{"formula": "isolated HfO2(100) slab of 8 cation layers cleaved from the bulk polar orthorhombic Pmn21 phase", "case": "Miller indices referred to a 3.4 × 5.1 × 3.8 Å cell, 2 H2O adsorbed per 39 Å² surface cell on each side", "xc": "r2SCAN+rVV10", "remark": "not checked against measurements", "average cation Bader charge in cation layer 1 from the surface (averaged over both surfaces) [e]": 2.64, "average cation Bader charge in cation layer 2 from the surface (averaged over both surfaces) [e]": 2.67, "average cation Bader charge in cation layer 3 from the surface (averaged over both surfaces) [e]": 2.66, "average cation Bader charge in cation layer 4 from the surface (averaged over both surfaces) [e]": 2.66}
{"formula": "freestanding Al2O3 thin film with (001) surfaces and 4 cation layers derived from the bulk θ structure (C2/m)", "case": "indices defined for lattice constants 11.8, 2.9, 5.6 Å, nothing adsorbed", "xc": "r2SCAN+rVV10", "remark": "not checked against measurements; it may have no barrier to the lower form; only metastable", "average cation Bader charge in cation layer 1 (counted from the surface with the higher vacuum level) [e]": 2.49, "average cation Bader charge in cation layer 2 (counted from the surface with the higher vacuum level) [e]": 2.50, "average cation Bader charge in cation layer 3 (counted from the surface with the higher vacuum level) [e]": 2.50, "average cation Bader charge in cation layer 4 (counted from the surface with the higher vacuum level) [e]": 2.49}
{"formula": "self-standing CeO2(111) film of 5 cationic layers derived from the bulk Fm-3m fluorite structure", "case": "3 NH3(ads) per side per cell, cell area 51 Å²", "xc": "r2SCAN+rVV10", "remark": "not checked against measurements", "average cation Bader charge in cation layer 1 from the surface (averaged over both surfaces) [e]": 2.37, "average cation Bader charge in cation layer 2 from the surface (averaged over both surfaces) [e]": 2.39, "average cation Bader charge in cation layer 3 from the surface (averaged over both surfaces) [e]": 2.39}
{"formula": "a free-standing (011) film of 8 cation layers cut from polar orthorhombic (Pca21) Hf0.5Zr0.5O2", "case": "polar axis c, Hf and Zr in alternate planes, at +1.5% biaxial strain, bare", "xc": "r2SCAN+rVV10", "remark": "not checked against measurements; it may have no barrier to the lower form; only metastable", "average cation Bader charge in cation layer 1 (counted from the positive polar surface) [e]": 2.57, "average cation Bader charge in cation layer 2 (counted from the positive polar surface) [e]": 2.65, "average cation Bader charge in cation layer 3 (counted from the positive polar surface) [e]": 2.67, "average cation Bader charge in cation layer 4 (counted from the positive polar surface) [e]": 2.67, "average cation Bader charge in cation layer 5 (counted from the positive polar surface) [e]": 2.67, "average cation Bader charge in cation layer 6 (counted from the positive polar surface) [e]": 2.67}
{"formula": "freestanding rutile-type TiO2 (P42/mnm) nanosheet with (001) faces and a thickness of 10 cation layers", "case": "2×2 slab, coverage of 4 HF per 84 Å² on each face", "xc": "r2SCAN+rVV10", "remark": "not checked against measurements", "average cation Bader charge in cation layer 1 from the surface (averaged over both surfaces) [e]": 2.33, "average cation Bader charge in cation layer 2 from the surface (averaged over both surfaces) [e]": 2.35, "average cation Bader charge in cation layer 3 from the surface (averaged over both surfaces) [e]": 2.35, "average cation Bader charge in cation layer 4 from the surface (averaged over both surfaces) [e]": 2.36, "average cation Bader charge in cation layer 5 from the surface (averaged over both surfaces) [e]": 2.36}
{"formula": "freestanding (10-10)-oriented α-Ga2O3 (corundum structure, R-3c) film 9 cation layers thick", "case": "indices defined for lattice constants 5.0, 5.0, 13.4 Å, nothing adsorbed", "xc": "r2SCAN+rVV10", "remark": "not checked against measurements", "average cation Bader charge in cation layer 1 from the surface (averaged over both surfaces) [e]": 1.86, "average cation Bader charge in cation layer 2 from the surface (averaged over both surfaces) [e]": 1.96, "average cation Bader charge in cation layer 3 from the surface (averaged over both surfaces) [e]": 1.97, "average cation Bader charge in cation layer 4 from the surface (averaged over both surfaces) [e]": 1.97, "average cation Bader charge in cation layer 5 from the surface (averaged over both surfaces) [e]": 1.98}